{"formula": "Nd1 Sb2", "sg": "Cmce", "xc": "r2SCAN+rVV10, with independent particles", "film's extinction coefficient k at 193 nm": 2.26, "film's refractive index n at 193 nm": 1.14, "thickness for an optical density of 3 at 193 nm [nm]": 49}
{"formula": "SnGe3O8", "sg": "P3221", "xc": "r²SCAN", "calculated band gap [eV]": 3.46}
{"formula": "Bi1 O2 Zr2", "sg": "I4/mmm", "xc": "r²SCAN", "formation energy [eV/atom]": -2.37}
{"formula": "LiSbTeO6", "sg": "R3", "case": "temperature: 600, bands: hse06, carriers: electrons, doping: 19", "xc": "r2SCAN's bands fitted to HSE06's (with spin-orbit coupling)", "band gap of the bands used, in HSE06 with spin-orbit coupling [eV]": 3.23}
{"formula": "In1 Zn2 Zr2", "sg": "Cmmm", "xc": "r²SCAN", "product of λ and the phonons' mean square energy in r2SCAN, with any correction for spin-orbit coupling [meV²]": 99, "logarithmic mean energy of the phonons that couple in r2SCAN, with any correction for spin-orbit coupling [meV]": 14.2}
{"formula": "Cd1 Mg2 Se5 Zn2", "sg": "C2", "case": "temperature: 900, bands: hse06, carriers: electrons, doping: 19", "xc": "strained cells' levels (r2SCAN, without spin-orbit coupling)", "electrons' deformation potential [eV]": 4.4}
{"formula": "Br1 O3 Rb1", "sg": "R3m", "xc": "r²SCAN", "magnetic moment [μB/atom]": 0.00}
{"formula": "Co5 Fe12 Y2", "sg": "R3̄m", "xc": "r²SCAN", "density [g/cm³]": 7.40, "energy above competing phases [meV/atom]": 87, "cohesive energy [eV/atom]": 4.67, "states at Fermi level [per eV per atom]": 0.66}